DFT results

At the SevenNet-0 (machine-learned potential) level, AuLa₃S₆ (P1̄, No. 2) shows a G_VRH of 14.11 GPa, an aggregate Young's modulus Y (VRH) of 38.50 GPa, a polycrystalline Poisson's ratio ν (Hill average) of 0.364, an aggregate compressional wave velocity V_P of 3.587 km s⁻¹, an isotropic aggregate V_S of 1.657 km s⁻¹ and a Debye temperature from elastic wave velocities of 187.5 K. According to PBEsol, a V_{N}⁰ center (site 2 of 7) in AlIn₂N₇Sc₄ (Imm2, No. 44) (28 atoms per supercell) has a calculated widest gap in the density of states around E_F of 0.791 eV and a calculated E_gap (HOMO-LUMO) of 0.000 eV. At the PBEsol level, a CrF₆Mg(112̄0) slab (P312, No. 149) (4.8 Å thick film) shows a net magnetic moment μ of 0.2 Bohr magnetons per atom. According to r2SCAN+SOC, a Mg₄PtSi₂(112̄0) slab (R3̄m, No. 166) (6.6 Å thick film) has a work function φ of 4.0 eV. At the PBEsol level, Na₄Se₄Sn (P4̄2₁c, No. 114) shows a volume per atom of 27 A^3/atom. According to PBEsol, Sc4InGaN2 (P-6m2) (remark: without LO-TO splitting) has a highest Γ-point phonon frequency of 469 cm-1. At the r2SCAN level, a V_{Sb}⁰ center (site 6 of 6) in Al₅InSb₆ (Pm, No. 6) (48 atoms per supercell) shows an avg. 1NN radial relaxation around the defect (+ outward, − inward) of -0.223 angstrom and a greatest distance moved by any host atom of 0.937 angstrom. According to r2SCAN, CsLi₃Nb₂S₁₂Ta₂ (C2/m, No. 12) has a volume per atom of 20 A^3/atom. According to r2SCAN, an Ag₂GeHgSeTe₃(010) slab (Cm, No. 8) (4.4 Å thick film) has an ionization potential (IP) of 5.7 eV. At the PBEsol level, a Bi_{Te} center (site 5 of 7) in Be₃Te₇Zn₄ (R3m, No. 160) (doped with 3.57% bismuth) (remark: doubtful) shows a total magnetic moment per cell of 0.364 Bohr magnetons and a highest spin magnetic moment among all atomic sites of 0.048 Bohr magnetons. At the HSE06 level, an InSbTe₂(112̄0) slab (R3m, No. 160) (10.7 Å thick film) shows a calculated E_gap of 0.3 eV. At the r2SCAN+rVV10 level, a CFeLaN(100) slab (P4/nmm, No. 129) (7.2 Å thick film) shows a work function φ of 3.0 eV.